First-principles data

- NdTaO4 (space group I222, no. 23): DFT (r2SCAN) energy above the convex hull of competing phases 98 meV per atom
- LaNi4 (space group R-3m): DFT (r2SCAN) (remark: the magnetic order is undecided) net magnetization 0.22 μB/atom
- C14 CaMg2: DFT (r2SCAN) enthalpy of formation -0.13 eV per atom; vs experiment: formation enthalpy = -39.3 kJ/mol
- YScO2(O2) (space group Cm): DFT (r2SCAN) mean atomic volume 11.7 Å³/atom
- V2RuB2 (space group Pmmn, no. 59): DFT (PBEsol) compression modulus 293 GPa
- chalcopyrite InAlAs2 (space group I-42d, no. 122): DFT (r2SCAN) calculated bandgap 1.30 eV
- UAl2Si(0 0 1) (space group P4/mmm, no. 123): the study of adsorption in HSE06+D4 (starting from r2SCAN's structures) energy of adsorption of hydrogen from D4-corrected HSE06 -0.14 eV
- Cu9Mg2InSn4Te16 (space group P-4, no. 81): DFT (r2SCAN) modulus of rigidity (G) 20 GPa, elastic modulus (E) 54 GPa
- RbTa8B2Te8 (space group Cm, no. 8): DFT (r2SCAN) density ρ 8.07 g/cm^3, energy above the convex hull of competing phases -23 meV per atom, cohesive energy 5.61 eV per atom, density of states at the Fermi level 0.43 per eV per atom
- Nb2Sb3S4(0 0 1) (space group P-1, no. 2): r2SCAN+D4 vacuum work function 6.15 eV
- Fe7Ni8Ge8 (space group F-43m, no. 216): DFT (r2SCAN) maximum local magnetic moment 3.13 μ_B, saturation magnetic polarisation Js 0.84 T, absolute spin polarisation at the Fermi level 100 %, energy of the lowest non-ferromagnetic order relative to the ferromagnetic state 62 meV per magnetic atom
- La7Se10 (space group Cc, no. 9): DFT (r2SCAN) mean atomic volume 27.9 Å³/atom
- Cs2La2Ti3O10(0 0 1) (space group I4/mmm, no. 139): r2SCAN+U+rVV10 ionization potential 2.98 eV
- NaMgZnBeScSe5 (space group Pm, no. 6): HSEsol calculated smallest direct band-gap energy Eg,dir 1.88 eV, density ρ 4.46 g/cm^3, energy above the convex hull of competing phases 53 meV per atom
- orthorhombic NaOH, scheme: MBD-FI, parts: layers: HSE06+MBD-FI (on r2SCAN+rVV10's structures) (remark: unreliable with an alkali metal) E_exf (HSE06+MBD-FI) 49.4 meV/Å^2
- ScGaS3 (space group Pnma, no. 62): r2SCAN+rVV10 compression modulus 40 GPa
- CsAlO2 (space group Fd-3m): DFT (r2SCAN) enthalpy of formation -2.79 eV per atom
- LaC6 (space group P63/mmc, no. 194): r2SCAN+rVV10 net magnetization 0.00 μB/atom
- Ag3SF (space group P1, no. 1): r2SCAN+rVV10 compression modulus 77 GPa
- η′-Cu6Sn5: r2SCAN+rVV10 density ρ 8.46 g/cm^3, energy above the convex hull of competing phases 7 meV per atom, cohesive energy 3.84 eV per atom, density of states at the Fermi level 0.30 per eV per atom; vs experiment: Cu6Sn5 (η, P63/mmc): density = 8.28 g/cm³ (298 K)
- Mg10Sb2Te7(0 1 0) (space group Imm2, no. 44): r2SCAN+rVV10 ionization potential 5.41 eV
- La2CCl2 (space group P-3m1, no. 164): r2SCAN+rVV10 net magnetization 0.00 μB/atom
- BaZr2Al2O (space group P4/mmm): DFT (r2SCAN) γ (most stable face and termination) 0.11 J/m^2, work function Φ for the most stable facet and termination 2.08 eV
- Li2MnN (space group P6/mmm): DFT (r2SCAN) maximum local magnetic moment 3.17 μ_B, saturation magnetic polarisation Js 0.00 T, absolute spin polarisation at the Fermi level 0.00 %, energy of the lowest non-ferromagnetic order relative to the ferromagnetic state -191 meV per magnetic atom
- LiMg2GaTe4 (space group I-4, no. 82): derived from HSE06, and from the study of doping limits (r2SCAN+rVV10, against HSE06's band edges) width of the Fermi-level window between the doping limits 0.85 eV
- FeRh2Cu (space group Fm-3m): DFT (r2SCAN) compression modulus 212 GPa
- LiClF4 (space group I-4, no. 82): DFT (r2SCAN) mean atomic volume 14.4 Å³/atom
- MgV2N3 (space group Cm, no. 8): DFT (r2SCAN) net magnetization 0.00 μB/atom
- Ca3In2Te4 (space group P-3m1, no. 164): DFT (r2SCAN) mean atomic volume 32.6 Å³/atom
- In2Ga2V2O11 (space group P321, no. 150): hybrid DFT (HSE06) calculated bandgap 4.55 eV
- NaMgSiTeSe2 (space group C2/m, no. 12): DFT (r2SCAN) density ρ 3.94 g/cm^3, energy above the convex hull of competing phases 6 meV per atom, cohesive energy 3.44 eV per atom
- Ni2CuAl (space group I4/mmm): DFT (r2SCAN) modulus of rigidity (G) 79 GPa, elastic modulus (E) 207 GPa